Calculated properties

According to ωB97X-D3(BJ), the gas-phase abstraction MoO2(acac)2 + OH → MoO2(CH3C(O)CHC(CH2)O)(acac) + H2O (acac: acetylacetonate) has a Hirshfeld charge of Mo in the first product of 0.92 e, an O–H internuclear separation for the new bond in the second-listed product of 0.96 angstrom, an O–H Mayer bond order in the second product (new bond) of 1.00 and an O Hirshfeld charge (product 2) of -0.33 e.